Simulation summary

Within rev-vdW-DF2, an ordered monolayer of the phosphonic acid C11H25O3P (R-PO(OH)2 → RPO3H* + ½ H2, R = undecyl) on bare NiAl(110) (remark: this kind of calculation missed its lab check) is found to have an energetically most favourable coverage on a per-molecule basis, of 3.46 and 4.33 of 4.33 molecules/nm².
An ordered monolayer of the thiol C11H22S (R-SH → RS* + ½ H2, R = undec-10-enyl) on clean Al(111) was studied in BEEF-vdW on rev-vdW-DF2 geometries (remark: this kind of calculation missed its lab check), where its surface coverage that minimizes the energy per molecule (out of 3.63, 4.15 and 4.84) equals 3.63 molecules/nm².
An ordered monolayer of the phosphonic acid C6H7O3P (R-PO(OH)2 → RPO3H* + ½ H2, R = phenyl) on bare Pt(111) was studied in BEEF-vdW on rev-vdW-DF2 geometries (remark: this kind of calculation missed its lab check; at one density or more, includes a rearrangement of the surface), where its surface coverage that minimizes the energy per molecule (out of 3.75, 4.28 and 5) equals 3.75 molecules/nm².
An ordered monolayer of the thiol C18H38S (R-SH → RS* + H*, R = octadecyl, H* on a surface anion) on Al₂O₃(0001) (α phase, clean surface) was studied in rev-vdW-DF2 (remark: this kind of calculation missed its lab check), where its surface coverage that minimizes the energy per molecule (out of 2.56, 3.41 and 5.11) equals 3.41 molecules/nm².
Within r2SCAN+rVV10 on rev-vdW-DF2 geometries, an ordered monolayer of the thiol C11H22S (R-SH → RS* + ½ H2, R = undec-10-enyl) on clean Cu(100) (remark: this kind of calculation missed its lab check; without the metal adatoms that real thiolates bind) is found to have a surface coverage that minimizes the energy per molecule (out of 3.94, 4.51 and 5.26) of 3.94 molecules/nm².
An ordered monolayer of the phosphonic acid C4H11O3P (R-PO(OH)2 → RPO3H* + ½ H2, R = butyl) on bare Ru(10-10) was studied in rev-vdW-DF2 (remark: this kind of calculation missed its lab check), where its energetically most favourable coverage on a per-molecule basis, of 3.49 and 4.36 equals 4.36 molecules/nm².
Within rev-vdW-DF2, an ordered monolayer of the thiol C6H6S (R-SH → RS* + ½ H2, R = phenyl) on clean Ti(0001) (remark: this kind of calculation missed its lab check; r2SCAN+rVV10's magnetism here may be an artefact; at one density or more, a ring has leant over, and binds through its carbons; at one density or more, without spin, though the layer may be magnetic; at one density or more, a packing with broken molecules is lower, so the layer may not last) is found to have a surface coverage that minimizes the energy per molecule (out of 3.37, 3.85 and 4.49) of 3.85 molecules/nm².
An ordered monolayer of the carboxylic acid C13H10O2 (R-COOH → RCOO* + H*, R = biphenyl-4-yl, H* on a surface anion) on bare GaN(10-10) was studied in rev-vdW-DF2 (remark: this kind of calculation missed its lab check), where its surface coverage that minimizes the energy per molecule (out of 2.43, 3.04 and 4.06) equals 3.04 molecules/nm².